ZrCl₃ [P6₃/mcm, hexagonal], tin dopant on a zirconium site, 1-in-6 replacement | PBE+D3(BJ) | substitution energy 2.00 eV
NaSbSeTe [R3m], (11-20) surface, 8.4 Å film | SCAN | ionization potential (IP) 4.62 eV